First-principles data

PBEsol ΔSCF on r2SCAN+rVV10 geometries predicts that a surface Hf atom (bonded to 5 O, and to F of the adsorbate; 0.9 Å below the adsorbate-free surface's top heavy atom) beside intact adsorbed NF3 on bare m-HfO2(001) surface (adsorbate coverage of 0.95 per nm²) (remark: its lab check passed, but had no case like this; the surface is metastable, as it has a lower form; its calibration, in a metal, may not carry over; at best metastable, as a reacted form is lower; less sure for a transition metal in a compound) has a Hf 4f7/2 core ionization energy (relative to the vacuum level of the surface with no adsorbate, calibrated using one experimental peak) of 21.88 eV.
r2SCAN+rVV10 predicts that the band of the rock of CH3 bonded to N (mixed with the antisymmetric N-C stretch of CH3 bonded to N; bend of OH bonded to Si; the 3rd highest in wavenumber of 3 such; one mode per cell) at the reacting site before the step O-Mo(NMe2)3* → O-MoH(NMe2)2* + MeN=CH2 (earlier: Mo(NMe2)4 binds at O-H and loses NMe2 as HNMe2) on OH-terminated α-cristobalite SiO2(101) with 4.9 single Si-OH groups per nm² (computational cell 1.6 nm² in area) has a fraction of the band's vibrational character from the assigned motion of 35 %.